Calculated properties

* La3Ru8B6 (Fmmm): r²SCAN heat of formation -0.48 eV atom⁻¹
* CdIn2Ga2P4Se (R3m), (11-23) surface: r2SCAN+rVV10 (remark: may be polar) surface energy σ 0.90 J/m2
* triclinic Rb$_3$PdNb$_4$(PO$_4$)$_8$ (P1, No. 1): HSE D$_{calc}$ 3.14 g/cm3, formation energy with respect to competing phases 19 meV per atom
* zinc-blende cadmium selenide: DD-RSH-CAM with spin-orbit coupling calculated smallest vertical gap relative to the band gap E$_g$, both from DD-RSH-CAM 0.00 eV
* monoclinic Ca$_2$MoO$_5$ (C2, No. 5), interstitial hydrogen: the study of a defect in HSE06 (in r2SCAN's lattice) HSE06 defect formation energy of interstitial hydrogen in the +1 charge state (Fermi level at the VBM, H$_2$ gas reservoir) -2.49 eV
* zinc-blende Ge$_{0.5}$Si$_{0.5}$, scandium dopant on a silicon site: r2SCAN, against HSE06's band edges donor energy level below the bottom of the conduction band 0.91 eV, acceptor transition level relative to the valence band maximum 0.73 eV, deepest defect transition level, from the nearer of the VBM and CBM 0.36 eV
* tetragonal Tb$_3$Ni$_2$B$_2$N$_3$ (I4/mmm, No. 139): r²SCAN D$_{calc}$ 8.99 g/cm3, formation energy with respect to competing phases -5 meV per atom, N(E$_F$) 0.27 per eV per atom
* Bi2TeO6 (Cmce): r2SCAN+rVV10 volume 13.2 Å3/atom
* rhombohedral Mg$_4$Cd$_{12}$Te$_{15}$Se (R3m, No. 160): HSEsol calculated band gap with SOC 1.58 eV, D$_{calc}$ 5.34 g/cm3, formation energy with respect to competing phases 16 meV per atom
* orthorhombic Hf$_3$SnN (Cmcm, No. 63), (131) surface plane: r²SCAN surface energy σ 1.66 J/m2
* rhombohedral Hf$_4$CN$_3$ (R$\bar{3}$m, No. 166), (01$\bar{1}$5) surface plane: r²SCAN work function 3.10 eV
* ZnBeS2 (R3m), (11-20) surface: r²SCAN ionization potential (IP) 6.35 eV
* Sc3AgN (Pm-3m), (310) surface: r²SCAN surface energy σ 1.57 J/m2
* monoclinic SbS$_2$ (C2/m, No. 12): r2SCAN+D4 calculated minimum vertical gap between the valence and conduction bands 1.69 eV
* zinc-blende beryllium sulphide: r2SCAN, at 300 K with vibrations r2SCAN volume at room temperature including vibrational effects 14.61 Å3/atom
* YbMg (Pm-3m): r²SCAN volume 28.7 Å3/atom